compound; space group; theory; reflectivity (450 nm) [%]; reflectivity (550 nm) [%]; reflectivity (633 nm) [%]; reflectivity (650 nm) [%]
ScZrMnCo3; R3m; r2SCAN; 57; 59; 59; 59
Mg4NiAu2; R-3m; r2SCAN; 65; 59; 68; 70
intermetallic La₂RhIn; Cmcm; r2SCAN; 46; 47; 48; 48
intermetallic Ag₄Au; C2/m; r2SCAN; 79; 94; 95; 95